Calculations on rocksalt Al0.67Sc0.33N co-doped with 4.17% Si on the cation sublattice and 4.17% C on the anion sublattice (zero external stress, random alloy modelled by one Al30Sc16Si2C2N46 SQS) with r2SCAN+rVV10 (remark: this method missed its lab check) yield an E − E_wz of 157.2 meV per formula unit.

Calculations on rock-salt Al0.75Sc0.25N co-doped with 4.17 at.% Ca and 4.17 at.% Si (cation basis) (zero external stress, random alloy modelled by one Al32Sc12Si2Ca2N48 SQS) with LDA (remark: the same calculation in r2SCAN+rVV10 missed its lab check) yield an E − E_wz of 94.0 meV per formula unit.

Calculations on (Hf, C)-codoped zb-Al0.67Sc0.33N (Hf on 4.17% of cation sites, C on 4.17% of anion sites) (zero external stress, random alloy modelled by one Al30Sc16Hf2C2N46 SQS) with LDA (remark: not checked against measurements) yield an E − E_wz of 129.7 meV per formula unit.

Calculations on tin-doped, cation-deficient ZnO, hexagonal BN-like polymorph with planarity enforced, 2.08% dopant and 2.08% compensating vacancies on cation sites (zero external stress, random alloy modelled by one Zn46SnO48 SQS) with HSE06 on r2SCAN+rVV10 geometries (remark: not checked against measurements) yield an E − E_wz of 97.2 meV per formula unit.